Simulation summary

| Compound | Space group | Functional | Result |
|---|---|---|---|
| orthorhombic intermetallic Y3Ag4Ga4 | Immm, #71 | r²SCAN | ε_2^inter(3 eV) 9.8; ε_2^inter(5 eV) 7.4 |
| tetragonal intermetallic Sr2Ir3PdSn4 | P-4m2, #115 | r²SCAN | calculated energy gap 0.0 eV |
| orthorhombic LiLa4NiO8 (lithium lanthanum nickel oxide) | Cmmm, #65 | GW (G₀W₀@r²SCAN) | calculated smallest direct gap 2.93 eV; calculated E_g^SOC 2.92 eV; quasiparticle weight at the valence band maximum 0.72; quasiparticle residue at the bottom of the conduction band 0.71 |
| tetragonal intermetallic Sc2NiRh | P4/mmm, #123 | r²SCAN | lightness in the CIE L*a*b* color space 67; CIELAB a* (+ red, − green) 13; CIE b* 7; C*_ab 15 |
| monoclinic Rb2BiPuSe4 (rubidium bismuth plutonium selenide) | P2/m, #10 | r²SCAN+rVV10 shifted to the HSE06 gap | n(0) 2.47; ε_∞ 6.11; 589 nm refractive index 2.67; long-wavelength birefringence 0.254; double refraction for 589 nm light 0.393; E_onset (direct absorption, α = 1/μm) 2.43 eV |
| tetragonal Zr5Ge2Sb | I4/mcm, #140 | r²SCAN | Sb 5s PDOS per atom integrated over occupied states 1.4; E_F-referenced center of mass of the occupied Sb 5s partial DOS -10.10 eV; Sb 5p PDOS per atom integrated over occupied states 3.6; E_F-referenced center of mass of the occupied Sb 5p partial DOS -3.50 eV |
| tetragonal Sr2CrHfO6 (strontium chromium hafnium oxide) | I4/m, #87 | r²SCAN+U | ratio of bulk to shear moduli (K/G) 1.71; longitudinal elastic wave velocity (v_l) 6.85 km s⁻¹; transverse elastic wave velocity v_t 3.93 km s⁻¹; mean sound velocity v_m 4.36 km s⁻¹; Debye temperature θ_D 561 K; minimal lattice thermal conductivity (k_min) 1.5 W m⁻¹ K⁻¹ |
| monoclinic Na2CO3 | C2/m, #12 | r²SCAN | carbon electric field gradient (V_zz) 3.14 ×10²¹ V/m²; asymmetry parameter of the electric field gradient at C 0.02 |